r2SCAN predicts that an O atom (bonded to 1 Ga and 2 Zn; 3.13 Å from the defect) at interstitial H (charge -1; as a hydroxyl; nearest metals Zn at 2.5 Å, Zn at 2.5 Å, Zn at 2.7 Å, Zn at 3.2 Å and Zn at 3.6 Å) in low-density amorphous InGaZnO4 (5.53 g/cm³) (remark: such values missed their lab check; a learned potential made the glass; it may ionize in a larger cell; metals trap two of the electrons, and in HSE06 such forms are almost never as stable as charge +1; includes a lasting rearrangement of the glass) has a ¹⁷O QCC (C_Q) of 4.96 MHz and a quadrupole asymmetry parameter η of 0.31.

r2SCAN predicts that an O atom (bonded to 3 In; 3.49 Å from the defect) at interstitial H (charge +1; as a hydroxyl; nearest metals Ga at 2.3 Å, Zn at 2.5 Å, In at 2.7 Å, Ga at 2.7 Å and Zn at 2.8 Å) in amorphous In-Ga-Zn oxide (In:Ga:Zn = 2:1:1) (remark: such values missed their lab check; a learned potential made the glass) has a ¹⁷O QCC (C_Q) of 4.73 MHz and a quadrupole asymmetry parameter η of 0.36.

HSE06 on r2SCAN geometries predicts that an O atom (bonded to 1 In and 2 Ga; 3.01 Å from the defect) at an O vacancy (charge 0; the missing O was bonded to 1 In and 2 Ga; nearest metals Ga at 1.6 Å, Ga at 1.8 Å, In at 2.2 Å, Ga at 3.2 Å and Ga at 3.5 Å) in amorphous In-Ga-O with In:Ga = 1:2 (remark: such values missed their lab check; a learned potential made the glass) has a ¹⁷O QCC (C_Q) of 4.28 MHz.

LAK on r2SCAN geometries predicts that an O atom (bonded to 2 In and 1 Ga; to 2 In, 1 Ga and 1 Zn without the defect; 3.76 Å from the defect) at interstitial H (charge -1; as a hydroxyl; nearest metals Ga at 2.4 Å, Zn at 2.6 Å, In at 2.7 Å, In at 2.7 Å and Zn at 3.0 Å) in amorphous 1:3:6 indium-gallium-zinc oxide (remark: such values missed their lab check; a learned potential made the glass; metals trap two of the electrons, and in HSE06 such forms are almost never as stable as charge +1) has a ¹⁷O QCC (C_Q) of 4.79 MHz.

LAK on r2SCAN geometries predicts that an O atom (bonded to 2 Ga and 1 Zn; 2.77 Å from the defect) at interstitial H (charge -1; as a hydroxyl; nearest metals Zn at 2.4 Å, Ga at 2.6 Å, Ga at 2.7 Å, Zn at 3.0 Å and Ga at 3.0 Å) in amorphous 1:1:2 indium-gallium-zinc oxide (remark: such values missed their lab check; a learned potential made the glass; metals trap two of the electrons, and in HSE06 such forms are almost never as stable as charge +1) has a ¹⁷O QCC (C_Q) of 5.04 MHz.

LAK on r2SCAN geometries predicts that an O atom (bonded to 2 In and 1 Ga at 1.84 to 2.28 Å) in amorphous 3:2:1 indium-gallium-zinc oxide (defect-free, quenched sample 1) (remark: such values missed their lab check; a learned potential made the glass) has a ¹⁷O QCC (C_Q) of 4.88 MHz.

HSE06 on r2SCAN geometries predicts that an O atom (bonded to 1 In and 3 Zn; 3.80 Å from the defect) at an O vacancy holding two H (charge 0; as two H on metals; the missing O was bonded to 4 Zn; nearest metals Zn at 1.9 Å, Zn at 2.0 Å, Zn at 2.1 Å, Zn at 2.1 Å and Zn at 3.7 Å) in amorphous In-Ga-Zn oxide (In:Ga:Zn = 1:1:4) (remark: such values missed their lab check; a learned potential made the glass; includes a lasting rearrangement of the glass) has a ¹⁷O QCC (C_Q) of -2.84 MHz.

HSE06 on r2SCAN geometries predicts that an O atom (bonded to 2 In and 1 Ga at 1.81 to 2.13 Å) (the lower in coupling of 2 such) in amorphous 2:2:1 indium-gallium-zinc oxide (defect-free, quenched sample 3) (remark: such values missed their lab check; a learned potential made the glass) has a ¹⁷O QCC (C_Q) of 4.88 MHz.

LAK on r2SCAN geometries predicts that an O atom (bonded to 4 In at 2.23 to 2.26 Å) in non-crystalline In2O3 (defect-free, quenched sample 4) (remark: such values missed their lab check; a learned potential made the glass) has a ¹⁷O QCC (C_Q) of -1.79 MHz.

HSE06 on r2SCAN geometries predicts that an O atom (bonded to 4 In at 2.12 to 2.24 Å) in amorphous In-Ga-Zn oxide (In:Ga:Zn = 4:1:1) (defect-free, quenched sample 3) (remark: such values missed their lab check; a learned potential made the glass) has a ¹⁷O QCC (C_Q) of 1.86 MHz.

r2SCAN gives an O atom (bonded to 2 In and 2 Ga at 1.88 to 2.56 Å) in amorphous 2:1:2 indium-gallium-zinc oxide (defect-free, quenched sample 1) (remark: such values missed their lab check; a learned potential made the glass) a ¹⁷O QCC (C_Q) of 4.16 MHz and a quadrupole asymmetry parameter η of 0.31.

LAK on r2SCAN geometries gives an O atom (neighbours In at 2.17 Å (which has 5 O), In at 2.18 Å (4 O), In at 2.25 Å (6 O), In at 2.51 Å (6 O); 2.57 Å from the defect) at an O vacancy holding one H (charge +1; as H on metal; the missing O was bonded to 3 In; nearest metals In at 2.0 Å, In at 2.1 Å, In at 2.5 Å, Ga at 3.2 Å and In at 3.5 Å) in amorphous In-Ga-O with In:Ga = 1:1 (remark: such values missed their lab check; a learned potential made the glass) a ¹⁷O QCC (C_Q) of 2.83 MHz and a quadrupole asymmetry parameter η of 0.74.

r2SCAN predicts that an O atom (bonded to 2 In and 1 Ga at 1.80 to 2.24 Å) in amorphous 1:3:2 indium-gallium-zinc oxide (defect-free, quenched sample 4) (remark: such values missed their lab check; a learned potential made the glass) has a ¹⁷O QCC (C_Q) of 5.37 MHz and a quadrupole asymmetry parameter η of 0.30.

HSE06 on r2SCAN geometries gives an O atom (bonded to 2 In and 1 Ga; 3.15 Å from the defect) at an O vacancy holding two H (charge +2; as one H on metal and a hydroxyl; the missing O was bonded to 2 In and 2 Ga; nearest metals Ga at 1.8 Å, Ga at 2.2 Å, In at 2.4 Å, In at 2.5 Å and Zn at 3.5 Å) in amorphous In-Ga-Zn oxide (In:Ga:Zn = 4:2:3) (remark: such values missed their lab check; a learned potential made the glass) a ¹⁷O QCC (C_Q) of 5.61 MHz.

LAK on r2SCAN geometries gives an O atom (bonded to 4 Ga; 3.06 Å from the defect) at interstitial H (charge -1; as H on metal; nearest metals Ga at 1.6 Å, Ga at 2.1 Å, Ga at 2.8 Å, Ga at 2.8 Å and Ga at 3.5 Å) in non-crystalline Ga2O3 (remark: such values missed their lab check; a learned potential made the glass; usually not the lowest form at this charge) a ¹⁷O QCC (C_Q) of 2.15 MHz.

r2SCAN gives an O atom (bonded to 2 In and 2 Zn; to 1 In and 2 Zn without the defect; 3.07 Å from the defect) at interstitial H (charge -1; as H on metal; nearest metals Zn at 1.6 Å, Zn at 1.7 Å, In at 2.9 Å, In at 3.1 Å and Zn at 3.3 Å) in amorphous 2:1:3 indium-gallium-zinc oxide (remark: such values missed their lab check; a learned potential made the glass; usually not the lowest form at this charge) a ¹⁷O QCC (C_Q) of -2.59 MHz and a quadrupole asymmetry parameter η of 0.53.

HSE06 on r2SCAN geometries predicts that an O atom (bonded to 3 In and 1 Ga at 1.83 to 2.49 Å) in amorphous In-Ga-O with In:Ga = 2:1 (defect-free, quenched sample 1) (remark: such values missed their lab check; a learned potential made the glass) has a ¹⁷O QCC (C_Q) of 4.11 MHz.

r2SCAN predicts that an O atom (neighbours Ga at 1.86 Å (which has 4 O), Zn at 1.99 Å (4 O), Zn at 2.00 Å (5 O), In at 2.42 Å (6 O); 2.08 Å from the defect) at an O vacancy (charge +2; the missing O was bonded to 2 In and 2 Zn; nearest metals Zn at 2.3 Å, In at 2.4 Å, Zn at 2.5 Å, In at 2.6 Å and Zn at 3.0 Å) in amorphous 5:1:6 indium-gallium-zinc oxide (remark: such values missed their lab check; a learned potential made the glass; the sign means little, as η is near 1) has a ¹⁷O QCC (C_Q) of -1.08 MHz and a quadrupole asymmetry parameter η of 0.71.

r2SCAN predicts that an O atom (bonded to 1 In and 2 Ga; 2.81 Å from the defect) at an O vacancy holding one H (charge +1; as H on metal; the missing O was bonded to 3 Ga; nearest metals Ga at 1.9 Å, Ga at 2.1 Å, Ga at 2.3 Å, In at 3.0 Å and Ga at 3.4 Å) in amorphous In-Ga-O with In:Ga = 1:5 (remark: such values missed their lab check; a learned potential made the glass; the sign means little, as η is near 1) has a ¹⁷O QCC (C_Q) of -5.33 MHz and a quadrupole asymmetry parameter η of 0.99.

r2SCAN gives an O atom (bonded to 2 In and 2 Zn; 3.69 Å from the defect) at an O vacancy (charge +2; the missing O was bonded to 2 In, 1 Ga and 1 Zn; nearest metals In at 2.1 Å, In at 2.3 Å, Ga at 2.4 Å, Zn at 2.9 Å and Ga at 3.3 Å) in amorphous In-Ga-Zn oxide (In:Ga:Zn = 3:1:2) (remark: such values missed their lab check; a learned potential made the glass; includes a lasting rearrangement of the glass) a ¹⁷O QCC (C_Q) of 2.26 MHz and a quadrupole asymmetry parameter η of 0.38.